Calculated properties

CHCHCHCHCHO* → CHCHCHCHCO* + H* on Rh(111) was studied in harmonic transition-state theory on RPBE//rev-vdW-DF2, where its decadic logarithm of the forward rate coefficient in s⁻¹ at 200 °C equals 10.8, its decadic logarithm of the forward rate coefficient in s⁻¹ at 300 °C equals 11.2, its decadic logarithm of the forward rate coefficient in s⁻¹ at 400 °C equals 11.5 and its lg(k_rev/s⁻¹) at 300 °C, site-normalised, unit coverages equals 6.1.
Within harmonic transition-state theory on rev-vdW-DF2, the decomposition of surface-bound HCHO to surface-bound CH2 and O on Ir(111) with 13.6 coadsorbed F atoms per nm² (1.03 nm² cell) (remark: this method missed its lab check on clean surfaces' barriers; the barrier may be too high, as the path starts above the reactants' lowest state) is found to have a decadic logarithm of the forward rate coefficient in s⁻¹ at 200 °C of -3.4, a decadic logarithm of the forward rate coefficient in s⁻¹ at 300 °C of -0.7, a decadic logarithm of the forward rate coefficient in s⁻¹ at 400 °C of 1.3 and a lg(k_rev/s⁻¹) at 300 °C, site-normalised, unit coverages of 11.3.
Within harmonic transition-state theory on rev-vdW-DF2, the reaction Ir(CH3C(O)CHC(CH2)O)(acac)2* → Ir(acac)2* + CH3C(O)CHC(CH2)O* on Si-terminated IrSi(011) (axes b < a < c) (acac: acetylacetonate) (remark: this method missed its lab check on barriers; the barrier may be too low, as DFT didn't follow the whole path; DFT didn't follow the whole path) is found to have a decadic logarithm of the forward rate coefficient in s⁻¹ at 200 °C of 0.9, a decadic logarithm of the forward rate coefficient in s⁻¹ at 300 °C of 3.0, a decadic logarithm of the forward rate coefficient in s⁻¹ at 400 °C of 4.4 and a lg(k_rev/s⁻¹) at 300 °C, site-normalised, unit coverages of -18.6.
SiCl2N(C(CH3)(NCH3))(CH3)_ad → SiClN(C(CH3)(NCH3))(CH3)_ad + Cl_ad at the silicon-terminated (011) surface of MnP-structured RhSi (b < a < c) was studied in harmonic transition-state theory on r²SCAN+rVV10//rev-vdW-DF2 (remark: the same calculation in rev-vdW-DF2 missed its lab check on barriers), where its decadic logarithm of the forward rate coefficient in s⁻¹ at 200 °C equals 11.3, its decadic logarithm of the forward rate coefficient in s⁻¹ at 300 °C equals 11.5, its decadic logarithm of the forward rate coefficient in s⁻¹ at 400 °C equals 11.7 and its lg(k_rev/s⁻¹) at 300 °C, site-normalised, unit coverages equals 6.1.
Within harmonic transition-state theory on r²SCAN+rVV10//rev-vdW-DF2, the surface step CH3CH(CH3)NC* + O* → CH3CH(CH2)NC* + OH* on the (111) face of nickel (remark: the same calculation in rev-vdW-DF2 missed its lab check on barriers) is found to have a common logarithm of the rate constant of the forward reaction in s⁻¹ per site, at 200 °C and unit coverages of -0.9, a common logarithm of the rate constant of the forward reaction in s⁻¹ per site, at 300 °C and unit coverages of 1.4, a common logarithm of the rate constant of the forward reaction in s⁻¹ per site, at 400 °C and unit coverages of 3.0 and a lg(k_rev/s⁻¹) at 300 °C, site-normalised, unit coverages of 4.9.
Within harmonic transition-state theory on r²SCAN+rVV10//rev-vdW-DF2, the reaction cyclo[C(CHCH3)CHCHCHCHCH]* → cyclo[C(CHCH2)CHCHCHCHCH]* + H* on Ru(0001) precovered with 2.0 CN per nm² (1.02 nm² cell) (remark: the same calculation in rev-vdW-DF2 missed its lab check on clean surfaces' barriers) is found to have a decadic logarithm of the forward rate coefficient in s⁻¹ at 200 °C of 6.3, a decadic logarithm of the forward rate coefficient in s⁻¹ at 300 °C of 7.4, a decadic logarithm of the forward rate coefficient in s⁻¹ at 400 °C of 8.3 and a lg(k_rev/s⁻¹) at 300 °C, site-normalised, unit coverages of 2.8.
Within harmonic transition-state theory on r²SCAN+rVV10//rev-vdW-DF2, the reaction Mo(C2H5)Cp2Cl* → Mo(C2H4)Cp2Cl* + H* on Mo(110) (remark: the same calculation in rev-vdW-DF2 missed its lab check on barriers; the barrier may be far too high, as the path may not begin at the reactant's lowest pose; only an estimate, as no saddle converged) is found to have a decadic logarithm of the forward rate coefficient in s⁻¹ at 200 °C of 9.3, a decadic logarithm of the forward rate coefficient in s⁻¹ at 300 °C of 10.0 and a decadic logarithm of the forward rate coefficient in s⁻¹ at 400 °C of 10.4.
Within harmonic transition-state theory on r²SCAN+rVV10//rev-vdW-DF2, the formation of MoO2NCl* and H* from MoO2(NH)Cl* on the Mo/N-terminated β-Mo2N(001) slab (remark: the same calculation in rev-vdW-DF2 missed its lab check on barriers; the program warned about an electronic state) is found to have a decadic logarithm of the forward rate coefficient in s⁻¹ at 200 °C of -0.5, a decadic logarithm of the forward rate coefficient in s⁻¹ at 300 °C of 1.9 and a decadic logarithm of the forward rate coefficient in s⁻¹ at 400 °C of 3.6.
Within harmonic transition-state theory on RPBE//rev-vdW-DF2, the reaction Ti(CH3)CpCl2* + H* → TiCpCl2* + CH4* on Al-terminated Al3Ti(110) (remark: the barrier may be far too high, as the path may not begin at the reactant's lowest pose) is found to have a common logarithm of the rate constant of the forward reaction in s⁻¹ per site, at 200 °C and unit coverages of 5.9, a common logarithm of the rate constant of the forward reaction in s⁻¹ per site, at 300 °C and unit coverages of 7.2, a common logarithm of the rate constant of the forward reaction in s⁻¹ per site, at 400 °C and unit coverages of 8.1 and a lg(k_rev/s⁻¹) at 300 °C, site-normalised, unit coverages of -10.2.
the reaction cyclo[CH(O)CH2CH2CHCHCH2CH2CH]* → cyclo[C(O)CH2CH2CHCHCH2CH2CH]* + H* on Cu(111) was studied in harmonic transition-state theory on optB88-vdW//rev-vdW-DF2 (remark: the same calculation in rev-vdW-DF2 missed its lab check on barriers), where its decadic logarithm of the forward rate coefficient in s⁻¹ at 200 °C equals 6.3, its decadic logarithm of the forward rate coefficient in s⁻¹ at 300 °C equals 7.5, its decadic logarithm of the forward rate coefficient in s⁻¹ at 400 °C equals 8.4 and its lg(k_rev/s⁻¹) at 300 °C, site-normalised, unit coverages equals 3.6.
Within harmonic transition-state theory on optB88-vdW//rev-vdW-DF2, the reaction CH3CHCH2* → CH2CHCH2* + H* on Ni-terminated δ-Ni2Si(100) (axes b < a < c) (remark: the same calculation in rev-vdW-DF2 missed its lab check on barriers) is found to have a decadic logarithm of the forward rate coefficient in s⁻¹ at 200 °C of 5.6, a decadic logarithm of the forward rate coefficient in s⁻¹ at 300 °C of 6.8, a decadic logarithm of the forward rate coefficient in s⁻¹ at 400 °C of 7.6, a lg(k_rev/s⁻¹) at 300 °C, site-normalised, unit coverages of 8.6 and a log10 of the reactive sticking coefficient at 300 °C of 0.0.
COOH* → COH* + O* on Co(0001) was studied in harmonic transition-state theory on optB88-vdW//rev-vdW-DF2 (remark: the same calculation in rev-vdW-DF2 missed its lab check on barriers), where its decadic logarithm of the forward rate coefficient in s⁻¹ at 200 °C equals 3.5, its decadic logarithm of the forward rate coefficient in s⁻¹ at 300 °C equals 5.1, its decadic logarithm of the forward rate coefficient in s⁻¹ at 400 °C equals 6.3 and its lg(k_rev/s⁻¹) at 300 °C, site-normalised, unit coverages equals 0.5.
Within harmonic transition-state theory on r²SCAN+rVV10//rev-vdW-DF2, the reaction SiI2N(C(CH3)(NCH3))(CH3)* → SiIN(C(CH3)(NCH3))(CH3)* + I* on Sc/Si-terminated ScSi(010) (axes c < a < b) (remark: the same calculation in rev-vdW-DF2 missed its lab check on barriers; the program warned about an electronic state; the saddle is mainly another motion than the bond's breaking) is found to have a decadic logarithm of the forward rate coefficient in s⁻¹ at 200 °C of 11.5, a decadic logarithm of the forward rate coefficient in s⁻¹ at 300 °C of 11.7, a decadic logarithm of the forward rate coefficient in s⁻¹ at 400 °C of 11.9 and a lg(k_rev/s⁻¹) at 300 °C, site-normalised, unit coverages of -6.1.
Within harmonic transition-state theory on r²SCAN+rVV10//rev-vdW-DF2, TiI2(a) → TiI(a) + I(a) on TiN(100)-N/Ti (remark: the same calculation in rev-vdW-DF2 missed its lab check on barriers; the saddle has no imaginary mode on a rigid slab) is found to have a decadic logarithm of the forward rate coefficient in s⁻¹ at 200 °C of -2.3, a decadic logarithm of the forward rate coefficient in s⁻¹ at 300 °C of 0.3, a decadic logarithm of the forward rate coefficient in s⁻¹ at 400 °C of 2.0 and a lg(k_rev/s⁻¹) at 300 °C, site-normalised, unit coverages of 8.6.
Within harmonic transition-state theory on rev-vdW-DF2, H–N bond scission in NH* to give H* and N* on Al-terminated γ-TiAl(110) (remark: this method missed its lab check on barriers) is found to have a decadic logarithm of the forward rate coefficient in s⁻¹ at 200 °C of 4.6, a decadic logarithm of the forward rate coefficient in s⁻¹ at 300 °C of 6.1, a decadic logarithm of the forward rate coefficient in s⁻¹ at 400 °C of 7.2 and a lg(k_rev/s⁻¹) at 300 °C, site-normalised, unit coverages of -1.0.
Within harmonic transition-state theory on rev-vdW-DF2, the elementary step cyclo[C(CH2CH3)(SiCl2)CHCHCHCH]* → C5H4Et* + SiCl2* on the NiSi(111) surface terminated by both nickel and silicon (remark: this method missed its lab check on barriers; a lower path, on which other bonds change too, may exist; a much lower path may exist) is found to have a decadic logarithm of the forward rate coefficient in s⁻¹ at 200 °C of -3.7, a decadic logarithm of the forward rate coefficient in s⁻¹ at 300 °C of -0.6, a decadic logarithm of the forward rate coefficient in s⁻¹ at 400 °C of 1.5 and a lg(k_rev/s⁻¹) at 300 °C, site-normalised, unit coverages of -6.2.
Within harmonic transition-state theory on r²SCAN+rVV10//rev-vdW-DF2, WCl4* → WCl3* + Cl* on W(110) (remark: the same calculation in rev-vdW-DF2 missed its lab check on barriers; further bonds break past the saddle) is found to have a decadic logarithm of the forward rate coefficient in s⁻¹ at 200 °C of 12.8, a decadic logarithm of the forward rate coefficient in s⁻¹ at 300 °C of 12.8, a decadic logarithm of the forward rate coefficient in s⁻¹ at 400 °C of 12.8 and a lg(k_rev/s⁻¹) at 300 °C, site-normalised, unit coverages of 7.7.
the reaction Ru(Cp)* → Ru* + (Cp)* on Al-terminated RuAl(100) was studied in harmonic transition-state theory on rev-vdW-DF2 (remark: this method missed its lab check on barriers; no saddle, and the path may rise further), where its decadic logarithm of the forward rate coefficient in s⁻¹ at 200 °C equals -2.0, its decadic logarithm of the forward rate coefficient in s⁻¹ at 300 °C equals 0.8, its decadic logarithm of the forward rate coefficient in s⁻¹ at 400 °C equals 2.7 and its lg(k_rev/s⁻¹) at 300 °C, site-normalised, unit coverages equals 13.1.
the surface reaction Al(N(CH3)2)(Cp)(ads) → Al(Cp)(ads) + N(CH3)2(ads) on NiAl(110) with Al/Ni termination was studied in harmonic transition-state theory on r²SCAN+rVV10//rev-vdW-DF2 (remark: the same calculation in rev-vdW-DF2 missed its lab check on barriers), where its decadic logarithm of the forward rate coefficient in s⁻¹ at 200 °C equals 5.3, its decadic logarithm of the forward rate coefficient in s⁻¹ at 300 °C equals 6.6, its decadic logarithm of the forward rate coefficient in s⁻¹ at 400 °C equals 7.6 and its lg(k_rev/s⁻¹) at 300 °C, site-normalised, unit coverages equals 9.2.
Within harmonic transition-state theory on r²SCAN+rVV10//rev-vdW-DF2, AlH2(CH3)(a) → AlH(CH3)(a) + H(a) on CoAl(110)-Al/Co (remark: the same calculation in rev-vdW-DF2 missed its lab check on barriers; the slab's lower magnetic state isn't used) is found to have a decadic logarithm of the forward rate coefficient in s⁻¹ at 200 °C of 13.0, a decadic logarithm of the forward rate coefficient in s⁻¹ at 300 °C of 13.0, a decadic logarithm of the forward rate coefficient in s⁻¹ at 400 °C of 13.0, a lg(k_rev/s⁻¹) at 300 °C, site-normalised, unit coverages of 12.0 and a log10 of the reactive sticking coefficient at 300 °C of 0.0.
Ta(NH2)I2(a) + H(a) → Ta(NH2)I(a) + HI(a) on an ε-TaN(10-11) slab terminated by N atoms was studied in harmonic transition-state theory on r²SCAN+rVV10//rev-vdW-DF2 (remark: the same calculation in rev-vdW-DF2 missed its lab check on barriers; a much lower path may exist; no saddle, and the path may rise further), where its common logarithm of the rate constant of the forward reaction in s⁻¹ per site, at 200 °C and unit coverages equals -18.5, its common logarithm of the rate constant of the forward reaction in s⁻¹ per site, at 300 °C and unit coverages equals -13.0, its common logarithm of the rate constant of the forward reaction in s⁻¹ per site, at 400 °C and unit coverages equals -9.1 and its lg(k_rev/s⁻¹) at 300 °C, site-normalised, unit coverages equals 4.7.
Within harmonic transition-state theory on rev-vdW-DF2, the reaction Cu(acac)2* → Cu(acac)* + acac* on Al-terminated θ-CuAl2(001) precovered with 1.6 acac per nm² (1.83 nm² cell, acac: acetylacetonate) (remark: this method missed its lab check on clean surfaces' barriers; the surface itself rearranges; the layer rearranges into a higher form than its reference, and a lower one may exist; it may split as it lands; the barrier may be far too high, as the path may not begin at the reactant's lowest pose; the saddle has no imaginary mode on a rigid slab; may be too fast, as any rise to the separated fragments isn't counted) is found to have a decadic logarithm of the forward rate coefficient in s⁻¹ at 200 °C of 3.6, a decadic logarithm of the forward rate coefficient in s⁻¹ at 300 °C of 5.1 and a decadic logarithm of the forward rate coefficient in s⁻¹ at 400 °C of 6.2.
the surface reaction AlH(CH3)2Cl* + Ir(CO)3* ⟶ Ir(CH3)(CO)3* + AlH(CH3)Cl* on the Al/Ir-terminated IrAl(110) slab was studied in harmonic transition-state theory on rev-vdW-DF2 (remark: this method missed its lab check on barriers; a bond is so stretched that an adsorbate may be little more than its pieces), where its common logarithm of the rate constant of the forward reaction in s⁻¹ per site, at 200 °C and unit coverages equals -2.8, its common logarithm of the rate constant of the forward reaction in s⁻¹ per site, at 300 °C and unit coverages equals 0.0, its common logarithm of the rate constant of the forward reaction in s⁻¹ per site, at 400 °C and unit coverages equals 2.1 and its lg(k_rev/s⁻¹) at 300 °C, site-normalised, unit coverages equals -1.8.